Computed values

When CsCdSb [P-6m2] is calculated with r²SCAN+rVV10, the enthalpy of formation is -0.5 eV/atom.
We ran r²SCAN on ScHfTi2N4 [P4/mmm] and found that its lowest principal plasma energy is 6.78 eV, its α_sol (flat surface) is 31 %, its −ε1/ε2 at 633 nm is 2.04, its reflectivity at 633 nm is 74 %, its polarization contrast in reflectance at 633 nm is 18 points and its intermediate principal plasma energy normalized to the largest is 0.96.
We ran r²SCAN on L12 YAl3 [Pm-3m] and found that its density is 3.69 g/cm³, its E_compound − E_competing phases is 29 meV per atom, its crystal binding energy relative to isolated atoms is 4.16 eV/atom and its N(EF) is 0.27 per eV per atom. In experiments on YAl3 (phase not stated), the density is 3.613 g/cm³ (X-ray density).
We ran G0W0 from r²SCAN on RbAlSe2 [I-42d] and found that its minimum direct gap from r²SCAN-based G₀W₀ is 4.52 eV and its Eg,dir − Eg (G0W0 on r2SCAN) is 0.00 eV.
We ran r²SCAN on LiIr2Zn [Fm-3m] and found that its enthalpy of formation is 0.0 eV/atom.
When Y2AlSi3 [Imm2] is calculated with GGA-PBEsol, the enthalpy of formation is -0.6 eV/atom.
We ran r²SCAN on Pt(CN)2 [Cm] and found that its density is 4.33 g/cm³, its E_compound − E_competing phases is 221 meV per atom and its crystal binding energy relative to isolated atoms is 5.88 eV/atom.
We ran r²SCAN on cadmium(II) chromate (CdCrO4) [I41/amd] and found that its theoretical bandgap energy is 2.5 eV.